First-principles data

With rev-vdW-DF2, we obtain for the reaction Ru(CO)5* → Ru(CO)4* + CO* on Ru(0001) precovered with 3.8 CO per nm² (1.59 nm² cell) (remark: this method missed its lab check on clean surfaces' barriers; a ligand is bound by another atom than usual; it may split as it lands; the saddle is mainly another motion than the bond's breaking) an activation barrier from the adsorbed reactant of 0.04 eV.

Calculations on SiH2Cl2* → SiH2Cl* + Cl* on a NiSi(111) slab (Ni/Si-terminated) with a preadsorbed EtCp coverage of 1.9 nm⁻² (1.54 nm² surface supercell) with optB88-vdW//rev-vdW-DF2 (remark: the same calculation in rev-vdW-DF2 missed its lab check on clean surfaces' barriers; an adsorbed state may be short-lived; only an estimate, as no saddle converged) yield an activation barrier from the adsorbed reactant of 0.24 eV.

Calculations on Cl loss from adsorbed SiH2Cl2 to give SiH2Cl* and Cl* on the Co/Si termination of CoSi(100) after preadsorption of 4.3 PF3/nm² (1.17 nm² surface supercell) with optB88-vdW//rev-vdW-DF2 (remark: the same calculation in rev-vdW-DF2 missed its lab check on clean surfaces' barriers; the barrier may be too low, as DFT didn't follow the whole path) yield an activation barrier from the adsorbed reactant of 0.83 eV, a reverse activation barrier from the separately adsorbed products of 1.22 eV, an energy of the transition state relative to the gas-phase reactant of -0.07 eV and an energy of the transition state less that on the clean surface, both relative to the gas of 1.12 eV.

Calculations on Hf(NH2)Br4* → Hf(NH2)Br3* + Br* on Hf/N-terminated HfN(100) with r2SCAN+rVV10//rev-vdW-DF2 (remark: the same calculation in rev-vdW-DF2 missed its lab check) yield an activation barrier from the adsorbed reactant of 0.50 eV.

Calculations on the reaction AlH(CH3)2* → AlH(CH3)* + CH3* on Al/Sc-terminated Al3Sc(111) precovered with 2.5 Me-amd per nm² (2.03 nm² cell, Me-amd: N,N'-dimethylacetamidinate) with r2SCAN+rVV10//rev-vdW-DF2 (remark: the same calculation in rev-vdW-DF2 missed its lab check on clean surfaces' barriers; the barrier may be too high, as the path starts above the reactants' lowest state; the surface itself rearranges; the layer rearranges into a higher form than its reference, and a lower one may exist) yield an activation barrier from the adsorbed reactant of 1.12 eV, a reverse activation barrier from the separately adsorbed products of 0.84 eV and an energy of the transition state relative to the gas-phase reactant of -0.78 eV.

With optB88-vdW//rev-vdW-DF2, we obtain for C2H5(ads) → C2H4(ads) + H(ads) on Si-terminated Mo5Si3(110) (remark: the same calculation in rev-vdW-DF2 missed its lab check) an activation barrier from the adsorbed reactant of 1.24 eV.

Calculations on the reaction Al(CH3CH(CH2)CH3)2(Me-amd)* → Al(CH3CH(CH2)CH3)2* + Me-amd* on Al-terminated NiAl(100) (Me-amd: N,N'-dimethylacetamidinate) with RPBE//rev-vdW-DF2 yield an activation barrier from the adsorbed reactant of 0.24 eV and an energy of the transition state relative to the gas-phase reactant of -0.45 eV.

Calculations on the reaction SiCl* → Cl* + Si* on Si-terminated NiSi2(111) precovered with 15.6 Si per nm² (1.15 nm² surface supercell) with RPBE//rev-vdW-DF2 (remark: the surface itself rearranges; the barrier may be too high, as the path starts above the reactants' lowest state) yield an activation barrier from the adsorbed reactant of 1.02 eV and a reverse activation barrier from the separately adsorbed products of 0.79 eV.